Calculated properties

Crystal	Space group	Case	Theory	Remark	Result
AsIn2O8V	Amm2	-	r2SCAN	doubtful: two programs disagree under PBEsol	As–neighbour distance averaged over the 4 closest atoms 1.703 angstrom
InSnZr2	P4/mmm	-	SG4	-	formation energy -0.48 eV/atom
BiGaIn3P3	Cm	-	r2SCAN	-	mass density 5.509 g cm⁻³; mean nearest-neighbour distance 2.529 angstrom; lattice constant a 14.04 angstrom; b lattice parameter 4.219 angstrom; cell length c 7.394 angstrom; cell angle beta (conventional cell) 99.66 deg
Al2GaSb3	C222_1	-	evGW0@r²SCAN	-	calculated lowest direct bandgap 1.521 eV
Mg2SnPbS2Se2	Cm	-1% uniaxial strain along [001]	PBE0-1/3	-	calculated lowest direct bandgap 2.974 eV
AlAu2Mg	P6_3/mmc	-	SOGGA	-	formation energy -0.51 eV/atom
PdCu2Sn2	P-6m2	-	PBEsol	-	C33 227.8 GPa; C44 25.27 GPa; νH 0.371; aggregate compressional wave velocity VP 4.164 km s⁻¹; speed of sound (shear waves, polycrystal) 1.886 km s⁻¹; θD from the mean sound velocity 243.0 K
BiTeBr	P21/m	-	HSE06+D3(BJ)	-	Γ-point frequency of the computational cell's topmost phonon branch 164.7 cm⁻¹
Ag4Al	Immm	-	PBEsol	without LO-TO splitting	highest-frequency Γ mode without LO–TO splitting 216 cm⁻¹
AlAs4Ga2In	I-42m	-	r2SCAN	-	mass density 5.000 g cm⁻³; mean nearest-neighbour distance 2.478 angstrom; lattice constant a 5.777 angstrom; cell length c 11.56 angstrom; average distance from the As site to its 4 nearest neighbors 2.504 angstrom
Ge2Hf2NbTa	Immm	under +1.5% shear between [001] and [010]	r2SCAN	-	calculated band gap 0.00 eV
B2NP	P-4m2	-	MS2	-	calculated lowest direct bandgap 0.830 eV